First-principles data

crystal  system  functional  remark  result
β-Si3N4(0001) surface with 6.0 NH2 and 6.0 NH groups per nm²  surface N atom (bonded to 2 H and Si, and to Zr of the adsorbate; donating an H bond to N; level with the adsorbate-free surface's top heavy atom) beside intact adsorbed ZrCl4, coverage 0.67 per nm²  PBEsol ΔSCF on r2SCAN+rVV10 geometries  its lab check passed, but had no case like this  N 1s XPS peak position on a binding-energy scale zeroed at the adsorbate-free surface's vacuum level and calibrated with one measured line 402.58 eV; N 1s CLS relative to the substrate component 2.03 eV
α-cristobalite SiO2(101) with 4.9 single silanols per nm²  N atom (in C4H14HfN3; bonded to 2 H and Hf; accepting an H bond from O) of the adsorbed product of the step O-Hf(C5H5)(NMe2)2* + NH3 → O-Hf(NH2)(NMe2)2* + CpH (earlier: HfCp(NMe2)3 binds at O-H and loses NMe2 as HNMe2), coverage 0.61 per nm²  PBEsol ΔSCF on r2SCAN+rVV10 geometries  its lab check passed, but had no case like this; the product may have lower forms  N 1s XPS peak position on a binding-energy scale zeroed at the adsorbate-free surface's vacuum level and calibrated with one measured line 403.46 eV